DFT results

compound, symmetry, case, theory, remark, result
a-InGaZnO (In:Ga:Zn = 2:2:1), -, "Ga atom (bonded to 4 O; 3.63 Å from the defect) at interstitial H (charge +1; as a hydroxyl; nearest metals Zn at 2.4 Å, In at 2.6 Å, In at 2.7 Å, Zn at 2.8 Å and Ga at 2.9 Å)", r²SCAN, "not checked against measurements; a learned potential made the glass; without the cell's charged background, about 0.2 eV higher per unit of positive charge; with the core hole its sign may differ", initial-state Ga 1s core-level shift (CLS) from the mean Ga binding energy in the defect-free film -0.15 eV; defect-induced initial-state shift in the Ga 1s binding energy of the same atom -0.07 eV
gaseous Zr(OMe)4(CO), -, -, PBE0-D3(BJ), -, "μ 0.65 D; highest occupied molecular orbital eigenvalue, ε_HOMO -7.44 eV; calculated HOMO-LUMO separation 6.59 eV; E_ZPE 449.1 kJ mol⁻¹; absolute entropy at 298 K (standard state) 619 J/(mol K); wavenumber of the strongest IR-active mode in the harmonic approximation 1214 cm⁻¹"
polar orthorhombic (Pca21) ZrO2 with La on 6.25% of the cation sites and Ta on 6.25% of the cation sites, -, "(001) film at +2% biaxial strain, one quasi-random Zr28La2Ta2O64 cell", PBEsol, not checked against measurements, "mean static relative permittivity at constant strain 31.8; ε⊥ (static, normal to the film plane, fixed strain) 32.7; mean optical dielectric constant 5.51; εa at fixed strain (static, long axis) 25.1; ε22^S (static) 37.7; static dielectric tensor component ε33 at fixed strain, with 3 along the polar axis c 32.7"
wurtzite AlN with O on 6.25% of the anion sites and compensating vacancies on 2.08% of the cation sites, -, "(0001) film at +2% biaxial strain, Al47N45O3 cell, single domain", LDA, not checked against measurements, elastic stiffness constant C11 345 GPa; elastic stiffness constant C12 111 GPa; elastic stiffness constant C13 109 GPa; elastic stiffness constant C33 290 GPa; elastic stiffness constant C44 118 GPa
the aqueous cleavage of the Ti-N bond of Ti(OH)3-NHTi(OH)3 (a cluster model of the oxidised surface of a nitride of Ti) by HF2⁻, -, "3 further explicit waters, etchant at 1 mol/L, a path on which the metal first binds the new group", ωB97M-V/C-PCM//B3LYP-D4, "this method missed its lab check; the change with temperature is unreliable; the metal has fewer neighbors than in many solids, so may react far more easily than its film; the metal may hold too few waters; ωB97M-V's barriers on metals are below measured ones; forms with a further bridge, which can be much lower, were left out", log10 of the Eyring rate constant per bond (s⁻¹) at 80 °C and 1 M etchant 8.9
an isolated pair of neutral Ar and Lu atoms, -, "lowest electronic state found, relative to the separate atoms", scalar-relativistic ωB97M-V, not checked against measurements, interatomic potential energy U(r) at r = 0.3 Å 7450.1 eV; interatomic potential energy U(r) at r = 0.35 Å 4969.7 eV; interatomic potential energy U(r) at r = 0.4 Å 3436.6 eV; interatomic potential energy U(r) at r = 0.45 Å 2416.6 eV; interatomic potential energy U(r) at r = 0.5 Å 1725.1 eV; interatomic potential energy U(r) at r = 0.6 Å 939.4 eV
"Si(100)-(2×1), with one H on each dimer atom", -, "reaction Si-H* + PH2(tBu) → Si-PH(tBu)* + H2 (PH2(tBu) = (tert-butyl)phosphine), 1.18 nm² cell, gas at 10 Pa", transition-state theory on ωB97M-V//r2SCAN+rVV10, r2SCAN+rVV10 missed its lab check on sticking probabilities; with estimated vibrations, "log10(net TOF / s⁻¹) at 150 °C, without competing reactions -22.3; log10(net TOF / s⁻¹) at 250 °C, without competing reactions -18.1; log10(net TOF / s⁻¹) at 350 °C, without competing reactions -15.1; log10(net TOF / s⁻¹) at 450 °C, without competing reactions -13.0"
"free-standing ZrO2 slab (parent phase: monoclinic P21/c, orientation: (110), cation layers: 8)", -, with 1 × (O replaced by NH) on each face per 39 Å² cell, r2SCAN+rVV10, not checked against measurements, "vertical distance from cation layer 1 to cation layer 2, counted from the surface and averaged over the upper and lower faces 1.294 Å; vertical distance from cation layer 2 to cation layer 3, counted from the surface and averaged over the upper and lower faces 2.262 Å; vertical distance from cation layer 3 to cation layer 4, counted from the surface and averaged over the upper and lower faces 1.447 Å; vertical distance from cation layer 4 to cation layer 5, counted from the surface and averaged over the upper and lower faces 2.182 Å"
CsCl-type MgRh, No. 221, -, r2SCAN + Boltzmann transport with electron-phonon scattering, this method missed its lab check, "resistivity due to electron-phonon scattering at 295 K 4.22 μΩ-cm; electron mean free path λ at 295 K, from the ρλ product and the phonon-limited resistivity 18.3 nm"
rutile TiO2/SnO2 (101) superlattice, -, "2 and 1 cation planes in turn, stress-free, space group P21/c, the ideal rutile cell's axes, single domain at 0 K and fixed strain", PBEsol, the same calculation in r2SCAN+rVV10 missed its lab check; the rutile cell can't hold a distortion that may lower it; undoped rutile TiO2 comes out much too soft, lowest principal static k-value 31.2; intermediate principal static dielectric constant 33.6; largest principal component of the total (electronic + ionic) static dielectric tensor 47.2
isolated Al⁰–Ag⁰ atom pair, -, "lowest electronic state found, relative to the separate atoms", scalar-relativistic MP2, not checked against measurements, interatomic potential energy U(r) at r = 0.2 Å 10965.9 eV; interatomic potential energy U(r) at r = 0.25 Å 6730.2 eV; interatomic potential energy U(r) at r = 0.3 Å 4437.4 eV; interatomic potential energy U(r) at r = 0.35 Å 3096.9 eV; interatomic potential energy U(r) at r = 0.4 Å 2204.5 eV; interatomic potential energy U(r) at r = 0.45 Å 1581.3 eV
"4H-SiC(0001), with one OH on each top Si atom", -, "ordered monolayer of the silanetriol C18H40O3Si (O-H* + R-Si(OH)3 → O-Si(OH)2R* + H2O, R = octadecyl), 3.49 molecules per nm², 2 per cell", rev-vdW-DF2, "this kind of calculation missed its lab check; on the hexagonally stacked one of this polytype's two terraces; such tilts were far too large; the silanes aren't cross-linked; a proton has passed between the heads, so the equation gives their average form", average tail tilt angle from the surface normal 53 °
C2H5OH adsorbed on bare Rh(111), -, "coverage 1.01 per nm², intact", r2SCAN+rVV10, -, net Bader charge of the adsorbate 0.05 e; ΔΦ_ads -0.91 eV
breaking of the B–F bond of [B(OH)2F-F]⁻(aq) by a water molecule with the aid of HF, -, "3 further explicit waters, etchant at 1 mol/L, dissociative path", ωB97M-V/SMD//B3LYP-D4, this method missed its lab check; the change with temperature is unreliable, "free energy of activation ΔG_act (80 °C, max. rise from reactants or any prior minimum) 72.0 kJ mol⁻¹; log10 of the Eyring rate constant per bond (s⁻¹) at 80 °C and 1 M etchant 2.2"
O vacancy occupied by a single H atom in a-Ga2O3, -, "charge 0, with H bonded to Ga at 1.63 Å, Ga at 1.65 Å, and 2.40 Å from the nearest O", r²SCAN, a learned potential made the glass, Bader net charge on hydrogen -0.46 e
Co, P63/mmc, "H trapped at a vacancy, ferromagnetic, vacancies in equilibrium, under 1 bar of H2, if no compound forms", RPBE, not checked against measurements, base-10 logarithm of the solid solubility of hydrogen at 100 °C in atoms per matrix atom -26.6; base-10 logarithm of the solid solubility of hydrogen at 400 °C in atoms per matrix atom -15.8; base-10 logarithm of the solid solubility of hydrogen at 800 °C in atoms per matrix atom -10.8